Calculated properties

DFT-PBEsol run on cubic gold (Au) in Fm-3m, In solute–vacancy exchange jump into a neighboring Au site, jump distance 2.92 Å, fractional displacement (0, 0.5, 0.5) (remark: not checked against measurements) finished: migration barrier = 0.45 eV
rev-vdW-DF2 run on antiparallel bilayer of PtS2 on H-MoTe2 midway between AbA BaC and AbA CbA stacking, stacking listed bottom to top, anions in uppercase, layers strained to a common in-plane lattice constant (remark: not checked against measurements; sensitive to the choice of valence shells) finished: energy relative to AbA BaC stacking = 25.43 meV per unit cell, van der Waals gap (distance between facing atomic planes) = 3.263 angstrom
r2SCAN + transition-state theory with a kT/h prefactor run on an O vacancy near the interface of HfO2/SiO2 on Si(001), 1.1 Å into the amorphous SiO2 from interface 1, the upper (001) face of Si against SiO2, total charge 0, reaction: Si-Si + HF → Si-F + H-Si (remark: one path at one site in one model; may include a change elsewhere in the stack; not checked against measurements) finished: base-10 logarithm of the zero-point-corrected forward rate in s⁻¹ at 125 °C = 3.2, base-10 logarithm of the zero-point-corrected forward rate in s⁻¹ at 400 °C = 7.4, log10 k_−1 (k_−1 in s⁻¹, reverse step, ZPE-corrected) at 125 °C = -29.8, log10 k_−1 (k_−1 in s⁻¹, reverse step, ZPE-corrected) at 400 °C = -12.1
hybrid DFT (HSE06) run on monoclinic hafnium zirconate (HfZrO4) in Pc, substitutional W impurity at the Hf site, μ_tot(q = 0) = 2 μB, μ_tot(q = -1) = 3 μB (remark: such energies were too low in their lab check) finished: vertical photoionisation energy for electron release from charge state -1 = 2.27 eV
optB88-vdW//rev-vdW-DF2 run on TiCpCl3 adsorbed on Si-terminated C49-TiSi2(021) (axes a < c < b) (remark: the same calculation in rev-vdW-DF2 missed its lab check) finished: adsorption energy (negative values indicate binding) = -0.54 eV, formation energy relative to Ti(s), CH4(g), HCl(g) and H2(g) = 0.36 eV
r2SCAN+SOC run on Au2InGa2 in P63/mmc (remark: not checked against measurements) finished: squared Drude plasma frequency (ħω_p)² along a = 48.6 eV², cc component of the squared intraband plasma frequency, (ħω_p,cc)² = 20.5 eV²
DFT (r2SCAN) run on amorphous InGaZnO4, O atom (bonded to 1 In, 1 Ga and 3 Zn; 3.21 Å from the defect) at an O vacancy holding two H (charge +2; as one H on metal and a hydroxyl; the missing O was bonded to 1 Ga and 3 Zn; nearest metals Zn at 1.8 Å, Zn at 1.9 Å, Zn at 2.7 Å, Ga at 3.1 Å and In at 3.4 Å) (remark: not checked against measurements; a learned potential made the glass; without the cell's charged background, about 0.2 eV higher per unit of positive charge; with the core hole its sign may differ) finished: initial-state contribution to the O 1s binding energy shift from the average over O atoms in the defect-free film = 0.44 eV, initial-state O 1s core-level binding energy shift relative to the same atom in the defect-free structure = 0.22 eV
r2SCAN+rVV10 run on a-SiO2 slab with 4.1 surface OH per nm², inhibitor layer of hexafluoroacetylacetone (enol) (bound by Hhfac + OH* → C5HO2F6* + H2O), inhibitor coverage 0.7 nm⁻² (molecules), 1.45 nm² cell (remark: one patch of a glass that a learned potential made; the slab has a lower form; this layer may not form) finished: mean d(O-Si) of the bonds to the surface = 1.65 angstrom, average Bader charge on each molecule's largest adsorbed fragment = -0.86 e, dipole moment change per cell with respect to the uninhibited surface (positive end outward = positive) = -0.20 e Å
DFT (r2SCAN) run on Σ35 (513)[11-2] symmetric tilt grain boundary in diamond-cubic Ge finished: smallest Ge-Ge interatomic spacing = 2.42 angstrom
PBE0-D3(BJ) run on gas-phase reaction MoOF3 → MoF3 + O (remark: not checked against measurements) finished: ΔH_r(T = 298 K) = 563.7 kJ/mol, reaction entropy at 298 K and 1 bar = 124 J/(mol K)
RPBE//rev-vdW-DF2 run on reaction Ru(C6H6)(chd)* → Ru(chd)* + C6H6* on Ru(0001), chd: 1,3-cyclohexadiene (remark: this method puts whole depositions too far uphill) finished: ΔE_rxn (species adsorbed separately) = -1.95 eV
r2SCAN-D4//ωB97X-D3(BJ) run on gas-phase ligand exchange TiCpCl3 + Al(CH3)3 → Ti(CH3)CpCl2 + Al(CH3)2Cl (remark: not checked against measurements) finished: singlet TS enthalpy at 298 K with respect to the isolated reactants (step 1 of 2) = -4.9 kJ/mol
scalar-relativistic MP2 run on isolated neutral Zr–In atom pair, lowest-energy electronic solution found, vs. two non-interacting atoms (remark: not checked against measurements) finished: interaction potential at an internuclear distance of 0.3 Å = 11479.5 eV, interaction potential at an internuclear distance of 0.35 Å = 7896.8 eV, interaction potential at an internuclear distance of 1.1 Å = 147.9 eV, interaction potential at an internuclear distance of 1.2 Å = 99.33 eV, interaction potential at an internuclear distance of 1.3 Å = 67.45 eV, interaction potential at an internuclear distance of 1.4 Å = 46.07 eV
HSE06 ΔSCF run on amorphous Al2O3 layer on beta-Ga2O3(-201), O atom (bonded to 4 Ga at 1.91 to 2.11 Å; 5.9 Å into the β-Ga2O3 from the interface) in a stack (remark: atoms' shifts narrowly missed their lab check; one small model of the interface; the glass has partly ordered) finished: E_B(O 1s) − mean E_B(O 1s, β-Ga2O3 interior) = 0.02 eV
scalar-relativistic r2SCAN run on isolated neutral V–Ni atom pair, lowest electronic state identified finished: excitation energy from the lowest to the next electron configuration found at 0.2 Å = 0.64 eV, excitation energy from the lowest to the next electron configuration found at 0.25 Å = 0.45 eV, excitation energy from the lowest to the next electron configuration found at 0.3 Å = 0.07 eV, excitation energy from the lowest to the next electron configuration found at 0.5 Å = 0.48 eV, excitation energy from the lowest to the next electron configuration found at 0.6 Å = 0.14 eV, excitation energy from the lowest to the next electron configuration found at 0.7 Å = 0.93 eV
r2SCAN+rVV10 run on porous organosilicate glass (SiCOH) with two methyl groups to three Si (modelled as Si27C18O45H54), reaction Si-CH3 + H2 → Si-H + CH4 of one molecule with one Si-CH3 bond, at one 1.83 Å bond picked as typical, with the attacked Si bonded to 3 O and 1 C, and the leaving C to 3 H and 1 Si at angles of 110°, 110° and 112° to the bond (remark: the glass is a bond-switching model; other bonds change too) finished: transition-state ΔZPE with respect to the free molecule and the bare glass = 0.14 eV
LC-ωPBE-D3(BJ)/SMD//B3LYP-D4 run on rupture of the Ga–As bond of Ga(OH)2(H2O)-AsH2 (a molecular model of GaAs) on attack by acetic acid in water, explicit solvation by 3 further H2O, 1 mol dm⁻³ etchant, mechanism in which the metal first coordinates the new ligand (remark: this method missed its lab check; a lower path may exist; the metal has fewer neighbors than in many solids, so may react far more easily than its film; the metal may hold too few waters; ωB97M-V's barriers on metals are below measured ones) finished: overall free-energy barrier ΔG‡ (25 °C, largest climb from the reactants or any earlier minimum) = 80.7 kJ/mol, log10 k (Eyring, per bond, k in s⁻¹, 25 °C, 1 M etchant) = -1.3
PBE0-D3(BJ)//ωB97X-D3(BJ) run on the gas-phase ion-pair formation e⁻ + SnH3(NHMe) → SnH2(NHMe)⁺ + H⁻ + e⁻ (remark: not checked against measurements) finished: thermochemical threshold E_th(0 K) = 9.07 eV
PBEsol (partly with r2SCAN force constants) + T-matrix and Boltzmann transport run on bixbyite In2O3 in Ia-3, Sb on In's site, S6-symmetric In site, charge +2, no free-carrier scattering, 1e20 defects/cm³ (remark: the same calculation in r2SCAN missed its lab check on dopants that give free carriers; the defect's scattering is probably a little low) finished: κ_ph at T = 200 K = 20.6 W/(m K), κ_ph at T = 400 K = 8.91 W/(m K), κ_ph at T = 600 K = 5.95 W/(m K)
r2SCAN-D4//ωB97X-D3(BJ) run on product complex of the gas-phase silylation WH2Cp2 + SiH4 → WH2(SiH3)Cp + CpH, singlet state (remark: not checked against measurements; strong spin-orbit coupling is left out) finished: H_rel (298 K, separated reactants as zero) = -6.7 kJ/mol
r2SCAN+rVV10 run on vacuum-separated HfO2 (101) slab containing 8 cation planes and constructed from the non-centrosymmetric orthorhombic structure (space group Pca2_1), polar axis c, with 1 × (3 O replaced by 2 N) on each face per 36 Å² cell, faces named by its polarization as cut (remark: not checked against measurements; the film left that phase as it relaxed, and what it became depends on the search) finished: ⟨d_bond⟩ in cation layer 1 from the P+ face = 2.049 angstrom, ⟨d_bond⟩ in cation layer 2 from the P+ face = 2.139 angstrom, ⟨d_bond⟩ in cation layer 3 from the P+ face = 2.129 angstrom, ⟨d_bond⟩ in cation layer 4 from the P+ face = 2.096 angstrom, ⟨d_bond⟩ in cation layer 5 from the P+ face = 2.096 angstrom, ⟨d_bond⟩ in cation layer 6 from the P+ face = 2.129 angstrom
DFT-PBEsol run on cubic elemental tantalum (Ta) in Im-3m, Al solute–vacancy exchange jump into a neighboring Ta site, jump distance 2.86 Å, fractional displacement (0.5, 0.5, 0.5) (remark: not checked against measurements) finished: migration barrier = 0.66 eV
RPBE//rev-vdW-DF2 run on MoO(NH)Cl3 on Mo/N-terminated β-Mo2N(001) (remark: the same calculation in rev-vdW-DF2 missed its lab check) finished: formation energy referenced to solid Mo and gas-phase HCl, NH3, H2O and H2 = -4.22 eV
ωB97M-V//r2SCAN+rVV10 run on PH3 adsorbed on amorphous Si3N4 with 4.3 NH2 and 4.3 NH per nm², coverage 0.86 per nm², intact (remark: not checked against measurements; one small patch, and a learned potential made the glass; the surface is metastable, as it has a lower form) finished: E_ads (negative for stable adsorption) = -0.37 eV
DFT (r2SCAN) run on wurtzite Ga0.75Sc0.25N with Al on 50% of the cation sites, stress-free, one quasi-random Al24Sc12Ga12N48 cell (remark: not checked against measurements) finished: piezoelectrically stiffened longitudinal sound velocity along the c axis = 8.52 km s⁻¹
optB88-vdW//rev-vdW-DF2 run on reaction Cu(hfac)2* → Cu(CF3C(O)CC(CF3)O)(hfac)* + H* on Al-terminated θ-CuAl2(001) precovered with 3.8 CH3 per nm², 1.83 nm² cell, hfac: hexafluoroacetylacetonate (remark: the same calculation in rev-vdW-DF2 missed its lab check on clean surfaces' barriers; the surface itself rearranges; it may split as it lands; the search may have missed a lower arrangement of the layer) finished: E_TS − E_IS, with the adsorbed reactant as initial state = 2.41 eV
HSE06 ΔSCF on r2SCAN geometries run on tungstenite (tungsten(IV) sulfide) in P63/mmc, pair made of a substitutional C impurity at the S site and a substitutional C impurity at the S site, 2H polytype, at the measured lattice, charge -2, atom: S with 3 W at 2.39 to 2.42 Å, 3.2 Å from the defect (remark: such values missed their lab check, which had only other elements) finished: binding-energy shift of the S 2p photoemission peak from its position in the defect-free material = -1.04 eV
RPBE//r2SCAN+rVV10 run on W(110) (clean surface), inhibitor layer of N,N-dimethylaniline (bound by PhNMe2 → C8H10N* + ½ H2), cell footprint 1.48 nm² (remark: r2SCAN+rVV10 missed its lab check on layers' densities and losses) finished: ΔE_rxn per added molecule, 0 → 0.7 nm⁻² = -0.71 eV, ΔE_rxn per added molecule, 0.7 → 1.3 nm⁻² = -0.26 eV, ΔE_rxn per added molecule, 1.3 → 2 nm⁻² = 0.62 eV
r2SCAN with HSE06 band edges run on C in Fd-3m, interstitial Ti, in the growth that favours it most, with chemical potentials relative to the elements of -2.09 eV for Ti (remark: a lower state may be missing; an unsure finite-size correction; not checked against measurements) finished: ΔE_f(q = +2) with the Fermi energy at the VBM = 17.44 eV
r2SCAN on r2SCAN+rVV10 geometries run on bare Cu(111) slab, surface Cu atom (bonded to 9 Cu, and to Cl and Sn of the adsorbate; level with the adsorbate-free surface's top heavy atom) beside reacted SnCl4 (split into Cl2Sn (on Cu) and 2 × Cl (on Cu)), at a coverage of 1.14/nm² (remark: other products may be lower) finished: Bader charge on Cu in the ground state = 0.03 e, q_Bader(Cu) with the core hole (hole charge included) = 0.54 e
DFT (r2SCAN) run on zinc-blende ZnSe in F-43m, P on Se's site finished: unpaired electron count at charge 0 = 1, unpaired electron count at charge -1 = 0.0
transition-state theory with Eckart tunneling on CCSD(T)//ωB97X-D3(BJ) run on formation of RhH(SiH3)Cl(PF3) from RhCl(PF3) and SiH4 by gas-phase oxidative addition (remark: the same calculation in ωB97M-V missed its lab check on rates; needs a change of spin, so may be far slower; may be far slower at low pressure; a path in another spin may be far faster; its basis overbinds saddles with such heavy atoms, so the barrier is probably too low) finished: log₁₀ k_∞ at 100 °C (triplet PES, k_∞ in cm³ molec⁻¹ s⁻¹) = -18.7, log₁₀ k_∞ at 200 °C (triplet PES, k_∞ in cm³ molec⁻¹ s⁻¹) = -17.4, log₁₀ k_∞ at 300 °C (triplet PES, k_∞ in cm³ molec⁻¹ s⁻¹) = -16.5, log₁₀ k_∞ at 400 °C (triplet PES, k_∞ in cm³ molec⁻¹ s⁻¹) = -15.8